Simulation summary

| Crystal | Space group | System | Method | Result |
|---|---|---|---|---|
| shandite Ni3Sn2S2 | - | -2.4% uniaxial strain along [0001] | DFT (PBEsol) | avg. transverse strain εT 0.904 % |
| Co4HfZrSi4 | No. 65 | - | DFT-LDA | density of states N(E) averaged over approximately EF ± 0.4 eV 0.537 states/eV per atom; alloy formation enthalpy from the I4/mmm parent compounds Co2HfSi2 and Co2ZrSi2 0.250 meV per atom |